First-principles data

Ba3Mn2O8 (R-3m) was studied in harmonic phonons (r2SCAN, with PBEsol+U's Born charges), where its softest optical mode frequency at the Γ point (r2SCAN, negative for an unstable mode) equals 43 1/cm, its r2SCAN wavenumber of the highest optical mode at Γ excluding the non-analytical term equals 845 1/cm, its DFT (r2SCAN) frequency of the lowest-lying period-doubling lattice mode (imaginary taken as negative) equals 29 1/cm, its r2SCAN most negative phonon frequency (0 if no imaginary modes) equals 0 1/cm, its ω_max (r2SCAN) equals 897 1/cm and its mean vibrational frequency from the r²SCAN functional equals 318 1/cm.